Computed values

| formula | space group | case | method | remark | result |
|---|---|---|---|---|---|
| cubic aluminium antimonide | - | substitutional Nb on the Al site, site fraction 1/16 | r2SCAN+rVV10 | - | net spin magnetisation per cell 2 μ_B; maximum site-projected spin moment 1.475 μ_B |
| tetragonal Nb5IrRh4 | P4/mmm, #123 | - | DFT (PBEsol) | - | incompressibility 251 GPa |
| (11-20) rhombohedral MgCd2ZnS4 surface | R3m, #160 | 4.0 Å thin film | DFT (r2SCAN) | - | calculated minimum direct band gap 2.667 eV |
| monoclinic BiTeSe4 | P2/m, #10 | two-dimensional structure, thickness 1 layer | optB86b-vdW | doubtful: it includes the strain energy of another functional's geometry | ΔEf 0.03 eV per atom |
| In2CS | P-4m2 | - | DFT-LDA | - | C44 42.58 GPa; Poisson's ratio (Hill) 0.315; aggregate compressional wave velocity VP 4.985 km/s; shear sound speed (polycrystalline) 2.593 km/s; ΘD (elastic) 317.4 K |
| monoclinic Rh4Sn3As | Pm, #6 | substitutional Pd on the Rh site (next to 1 As, 2 Rh and 5 Sn), site fraction 1/16 | DFT (PBEsol) | - | mean density of states in a window of roughly ±0.4 eV centred on EF 0.412 states/eV per atom |
| cubic antiperovskite Ca3GeO | Pm-3m | - | sX-LDA | - | calculated gap between the highest occupied and lowest unoccupied levels 0.109 eV |
| LaRuZn | P-62m | - | DFT (r2SCAN) | - | mean density of states in a window of roughly ±0.2 eV centred on EF 0.604 states/eV per atom |
| (100) orthorhombic AgNbSe3 surface | Cmcm, #63 | 6.9 Å thin film | PET-OMAD-S (machine-learned potential) | - | surface energy σ 0.72 J m-2 |
| rhombohedral HfZr2MoC4 | R3m, #160 | - | DFT (PBEsol) | without LO-TO splitting | maximum zone-center phonon frequency (no LO-TO splitting) 674 cm⁻¹ |
| L21 MnCo2Si | - | substitutional Na on the Si site, site fraction 1/8 | PBEsol+DMFT | - | maximum long-time d-shell magnetic moment in the paramagnetic phase 3.351 μ_B; largest instantaneous d-shell moment m_inst 3.539 μ_B |
| HgGa2Se2 | - | (010) film, about 9 Å thick ({11-20} on the underlying hexagonal axes), with S for the outermost Se | sX-LDA | - | calculated minimum direct band gap 1.084 eV |
| monoclinic Fe3Co2Ni7 | Pm, #6 | - | DFT (PBEsol) | - | a 4.943 angstrom; unit cell dimension b 3.469 angstrom; c-axis lattice parameter 7.806 angstrom |
| cubic ZrScAl6 | Fm-3m, #225 | - | MACE-MPA-0 (machine-learned potential) | - | mean atomic volume 17.3 A^3/atom |
| orthorhombic Pb4S3Se | Pmmm, #47 | substitutional Te on the Se site, site fraction 1/4 | rVV10 | - | a 4.314 angstrom; unit cell dimension b 6.117 angstrom; c-axis lattice parameter 8.641 angstrom; average distance from the impurity site to the 6 nearest atoms 3.160 angstrom; change in average atomic volume 1.218 % |
| tetragonal Ta4WCr | P4/mmm, #123 | - | SevenNet-l3i5 (machine-learned potential) | - | mean atomic volume 16.7 A^3/atom |
| tetragonal Mg5In2Ga | I4/mmm, #139 | - | DFT (r2SCAN) | - | a 4.473 angstrom; c-axis lattice parameter 17.14 angstrom; crystallographic density Dx 4.076 g/cm3; average nearest-neighbor distance 3.057 angstrom; shortest interatomic contact 3.032 angstrom |
| (11-20) trigonal Li2BaSrSb2 surface | P-3m1, #164 | 12.1 Å thin film | DFT (r2SCAN) | - | calculated Eg 1.34 eV |
| (101) tetragonal PtIn2 surface | I4/mcm, #140 | 6.4 Å thin film | PET-OMat-S (machine-learned potential) | - | surface energy σ 0.62 J m-2 |
| tetragonal WRu3SiGe | I4/mmm, #139 | - | DFT (r2SCAN) | - | mean atomic volume 13.5 A^3/atom |
| tetragonal ZrGaSe | P4/nmm, #129 | neutral Se-on-Ga antisite defect, 24-atom supercell, referenced to the pure elements | hybrid DFT (HSE06) | doubtful: it includes the strain energy of another functional's geometry | formation enthalpy -1.45 eV |
| (110) cubic LiZrRhPb surface | F-43m, #216 | 9.2 Å thin film | rMS-RPBEl | doubtful: it includes the strain energy of another functional's geometry | surface energy σ 1.44 J m-2 |
| rhombohedral TiMo2Si2C5 | R3m, #160 | substitutional Ta on the Ti site, site fraction 1/4 | hybrid DFT (HSE06) | doubtful: it includes the strain energy of another functional's geometry | substitution energy E_sub 0.41 eV |
| 3R-copper aluminum dioxide | - | substitutional Cr on the Al site, site fraction 1/16 | HISS | - | calculated largest energy gap near the Fermi level 4.458 eV; calculated gap between the highest occupied and lowest unoccupied levels 4.458 eV; net spin magnetisation per cell 3 μ_B; maximum site-projected spin moment 2.616 μ_B |